Calculated properties

| formula | symmetry | system | theory | remark | result |
|---|---|---|---|---|---|
| S on Si's site near the interface of pseudomorphic Si0.75Ge0.25 on Si(001) | - | 3.4 Å deep in Si, measured from interface 1 | DFT (r2SCAN) | one site in one model; shallow levels aren't counted | stable charge state at the VBM of Si₀.₇₅Ge₀.₂₅ 1 e; equilibrium charge state with EF at the conduction band edge of Si₀.₇₅Ge₀.₂₅ 0.00 e |
| MgO(111) bearing 13.1 bridging OH per nm² | - | band of the O-H stretch of hydrogen-bonded OH bonded to three Mg (3 modes per cell) at the reacting site after the step O-H* + HfCl4 → O-HfCl3* + HCl, A_cell = 0.9 nm² | DFT (PBEsol) | the product may have lower forms | average length of the stretching bonds 0.978 Å |
| bimolecular gas-phase abstraction step SiCl₃ + SiH₂I₂ → SiCl₃I + SiH₂I | - | - | ωB97X-D3(BJ) | - | activation entropy ΔS‡ at 298 K and 1 bar for the doublet pathway from isolated reactants -150.2 J/(mol K); ΔZPVE from the separated reactants to the doublet TS -1.8 kJ mol⁻¹ |
| cubic zinc(II) sulfide | - | Ag_Zn-V_Zn complex, lowest-energy configuration for each charge state | hybrid DFT (HSE06) | the pair may not be bound; an unsure charge correction; not checked against measurements | relaxation volume in charge state -3 with the Fermi level at the valence band maximum 2.0 Å³; charge-state -3 relaxation volume, Fermi level pinned to the conduction band edge -28.3 Å³ |
| Si(100)-(2×1), with one H on each dimer atom | - | O atom (in C5H6F3O2; bonded to H and C; donating an H bond to O) of reacted trifluoroacetylacetone (enol) (turned into C5H6F3O2 (with H from the slab, on Si)), coverage 0.85 per nm² | PBEsol ΔSCF on r²SCAN+rVV10 geometries | not checked against measurements; other products may be lower | core-level O 1s binding-energy shift (relative to O bonded to H and C in gaseous Htfac) -2.00 eV |
| reaction Rh(Me-amd)(CO)2* → Rh(CO)2* + Me-amd* on Rh(111) precovered with 5.7 NH per nm² | - | 1.57 nm² cell, Me-amd: N,N'-dimethylacetamidinate | rev-vdW-DF2 | this method missed its lab check on clean surfaces' barriers; the barrier may be too high, as the path starts above the reactants' lowest state | energy barrier for the surface reaction from the adsorbed initial state 0.49 eV; TS energy vs. gas-phase reactant -1.86 eV |
| ZrSi2 | Cmcm | interstitial B, most stable site, B takes a site of Si and pushes that atom out, B next to 3 Si, host Si displaced off the lattice sites | DFT (r2SCAN) | - | shortest boron-silicon distance 2.04 Å; distance from B to the nearest ideal Si lattice site (vacant) 0.32 Å |
| diffusion of the interstitial O along the coincidence interface of RuAl(110) with Ti-terminated TiN(111) | - | matched at 13:21 surface cells, rotated by 11.3°, TiN strained by 1.7% and -1.2% | RPBE | the same calculation in r2SCAN missed its lab check; an idealized interface | segregation energy relative to the same defect in bulk RuAl (negative = favourable) -2.27 eV |
| gaseous SnH2(CF3) | - | name: dihydrido(trifluoromethyl)tin | binary-encounter-Bethe (BEB) theory on G0W0 levels//ωB97X-D3(BJ) | this method missed its lab check | peak electron-impact TICS 9.53 Å² |
| Ti at the Ir(111)/3C-SiC(111) coincidence interface with Si-terminated SiC | - | Γ = 1/0.77 atoms/nm², 4:3 interface supercell, twisted by 30°, SiC lattice strained 1.9% and 1.9% | DFT (r2SCAN) | this method missed its lab check; an idealized interface, with no sites tried inside the SiC; the conductor would break within itself first | change in ideal work of separation per segregant atom, Rice-Wang thermodynamic model, segregant on the Ir fracture surface (negative if embrittling) -0.33 eV; segregation-induced change in ideal work of fracture per unit area, solute ending up on the Ir fracture surface -0.07 J m⁻² |
| hydroxylated (1̄11) surface of monoclinic HfO₂ (2.3 terminal OH/nm², 2.3 bridging OH/nm², 2.3 H₂O/nm²) | - | Hf atom (in C6H19HfN3; bonded to 3 N, and to 3 O of the surface) of reacted Hf(NMe2)4 (split into C6H19HfN3 (with H from the slab, on Hf and O) and C2H7N (with H from the slab, with no bond to the surface)), coverage 0.76 × 10¹⁴ cm⁻² | r²SCAN on r²SCAN+rVV10 geometries | other products may be lower | Bader charge on Hf in the ground state 2.52 e; final-state Bader charge of Hf, including the core-hole charge 2.58 e; ΔN_Bader of the adsorbate (core-hole state minus ground state, overestimates charge transfer) 0.41 |
| 4H-silicon carbide | - | P_C-Cᵢ complex, C_h site, net magnetic moment 0 μB at q = +3 and 1 μB at q = +2, not the lowest-energy form but a metastable one at q = +2 | DFT (r2SCAN) | it has rearranged away from the named sites; the pair isn't bound at some charges; such energies were too low in their lab check | vertical emission energy for radiative electron capture at charge state +3 0.80 eV; vertical optical ionization energy, electron to the conduction band, initial charge state +2 2.18 eV; photon energy of vertical emission on hole capture at charge +2, if radiative 0.43 eV; vertical optical ionization energy, hole to the valence band, initial charge state +3 1.80 eV |
| nickel (Ni) | Fm3̄m | close-packed A-step edge (square microfacet) on the (111) face, obtained from the unreconstructed stepped (112) surface with single-layer steps and 5.7 Å terraces | DFT (PBEsol) | such dipoles came out smaller than the few measured ones | step-induced dipole moment μ per edge repeat (μ > 0 lowers the work function) 0.127 D |
| excess oxygen atom in a-Ru₅₀Zr₅₀ | - | in one cell, at the highest saddle of the easiest endless path, with nearby atoms Zr 2.04, Zr 2.04, Ru 2.06 Å away | DFT (r2SCAN) | a learned potential made the glass | Bader effective charge of O -1.28 e; approximate partial atomic volume of oxygen 8.4 Å³; maximum atomic displacement in the host (occurring for Ru) 0.36 Å |
| Ru₂Al₃ | I4/mmm | vacancy-assisted tungsten migration, on the Ru sublattice, in a pair with one Ru vacancy | RPBE on r²SCAN geometries | not checked against measurements; an upper bound; activation energies built on it missed their lab check | migration energy in the (001) plane 3.05 eV; upper bound on the migration barrier for three-dimensional diffusion 6.34 eV; peak energy of the highest impurity–vacancy exchange step, measured from the most strongly bound impurity–vacancy pair 2.49 eV |
| amorphous Al₂O₃ film surface carrying 7.2 fluorine atoms per nm² | - | ligand transfer F* + Si(CH3)3(NMe2) → NMe2* + SiF(CH3)3, which hands NMe2 to a top Al atom (originally bonded to 2 O and 2 F), A = 1.11 nm² per surface cell | ωB97M-V//r²SCAN+rVV10 | r2SCAN+rVV10 missed its lab check on barriers; a higher saddle may lie on the way; one patch of a glass that a learned potential made; the surface is metastable, as it has a lower form | reaction barrier with respect to the adsorbed reactant 1.09 eV; saddle-point energy relative to the separated reactants -0.23 eV; reverse barrier height referenced to the adsorbed products 0.29 eV; max_(i<j) (Ej − Ei) along the reaction path, including desorption 1.18 eV |
| clean Co(0001) | - | Cl atom (in Cl3OW; bonded to W, and to Co of the surface) of reacted WOCl4 (split into Cl3OW (on Co) and Cl (on Co)), coverage 1.19 × 10¹⁴ cm⁻² | RPBE ΔSCF on r²SCAN+rVV10 geometries | its lab check passed, but had no case like this; other products may be lower | Cl 2p3/2 binding energy (referenced to the Fermi level, calibrated to one measured line) 198.87 eV |
| α-phase AlF₃(112̄0) | - | reaction Al* + 3 F* + 2 HBr(g) → Al vacancy + AlFBr2(g) + 2 HF(g) at a top Al atom (originally bonded to 5 F), A = 1.39 nm² per surface cell | r²SCAN+rVV10 | this method missed its lab check on which materials etch | ΔE_overall per atom removed 4.72 eV |
| interstitial Ga atom in Si-rich hydrogenated amorphous silicon nitride (a-SiN:H) containing 13 at.% H | - | +3 charge state, Fermi level at the middle of the gap, averaged over supercells using the most stable site in each | r²SCAN+rVV10 on r²SCAN geometries | not checked against measurements; the glass is a bond-switching model; charge or spin leaves the guest in some cells | E_sol vs. bulk Ga 4.96 eV; solution energy relative to a free gallium atom 1.93 eV |
| amorphous In-Ga-Zn oxide (In:Ga:Zn = 5:1:6) | - | O atom (bonded to 1 In and 3 Zn at 2.00 to 2.11 Å), defect-free, quenched sample 5 | HSE06 on r²SCAN geometries | such values missed their lab check; a learned potential made the glass | ¹⁷O QCC (C_Q) 1.17 MHz |
| carbon (C) | P6₃/mmc | graphite-like structure, under pure shear stress on (101̄0) along [1̄21̄0] | r²SCAN+rVV10 | past the first instability in r2SCAN+rVV10 | shortest interatomic distance d(C–C) at the highest stress for pairs that were neighbours before straining 1.31 Å; d_max(C–C) at peak stress over the neighbour pairs of the undeformed lattice 1.61 Å |
| Si segregated to the Ir(111)/Ru(0001) coherent interface | - | solute coverage 1 atom per 0.77 nm², 1:1 coincidence cell, 0° rotation, Ru strained 0.5% and 0.5% | RPBE | the same calculation in r2SCAN missed its lab check; an idealized interface, with no sites tried inside the Ru; the conductor would break within itself first | change in ideal work of separation per segregant atom, Rice-Wang thermodynamic model, segregant on the Ru fracture surface (negative if embrittling) -0.60 eV |
| ordered In₀.₅Al₀.₅P | P4̄m2 | Ru_In defect | DD-RSH-CAM | - | nearest-neighbor Ru-P distance (charge state -2) 2.38 Å; off-centre displacement of the Ru atom at charge -2 0.01 Å |
| wurtzite gallium(III) nitride | P6₃mc | Mn_Ga-Sn_Ga complex, charge +1, spin 2, about C1 symmetry, nucleus: Ga with 4 N at 1.94 to 1.95 Å, 3.18 Å from the atom with the most spin | DD-PBE0 on HSE06 geometries | the isotropic part lacks core polarization | gallium-69 contact hyperfine constant 17.0 MHz; ⁶⁹Ga anisotropic hyperfine parameter b (A∥ = a + 2b) 1.27 MHz |